CrB-type TaB / rev-vdW-DF2 / min. optical phonon freq. at Γ (imag. as negative) 165.1 cm-1
stannite Cu2ZnSiTe4 (space group I-42m), -2.4% biaxial strain in the (100) plane / r²SCAN / min. optical phonon freq. at Γ (imag. as negative) 53.36 cm-1
PbSi3CGe3 (space group #38), in the SnSi3CGe3 lattice / HSE06 / min. optical phonon freq. at Γ (imag. as negative) 53.24 cm-1
ZnPt2Si2 (space group #12) / HSE12 / min. optical phonon freq. at Γ (imag. as negative) 63.91 cm-1
AlB2N3 (space group #44), external pressure of 4 GPa / r²SCAN / min. optical phonon freq. at Γ (imag. as negative) 367.6 cm-1 / mean phonon thermal conductivity κph at a temperature of 300 K 161.6 W/m-K / mean κ_lat of the monoisotopic crystal at T = 300 K 172.4 W/m-K
V2Ag (space group #69) / r²SCAN+SOC / min. optical phonon freq. at Γ (imag. as negative) 58.29 cm-1
Ca2SnGeSe4 (space group #10), -2.25% equibiaxial strain in (001) / r²SCAN / min. optical phonon freq. at Γ (imag. as negative) -28.65 cm-1 / one-third of the trace of the high-frequency dielectric tensor 9.201 / isotropically averaged refractive index n(λ → ∞) 3.033
Al3B3As4Sb2 (space group P3m1), +1.5% biaxial strain in the (0001) plane, other dimensions held / SG4 / min. optical phonon freq. at Γ (imag. as negative) 37.26 cm-1